Simulation summary

According to r²SCAN, hexagonal Nd$_4$FeOS$_6$ (P6$_3$mc, no. 186) has a local magnetic moment on Fe excluding 4f moments of 3.40 μB. At the r2SCAN+rVV10 level, K4Sm3NpS8 (R-3m) shows a local magnetic moment on Np excluding 4f moments of 3.62 μB.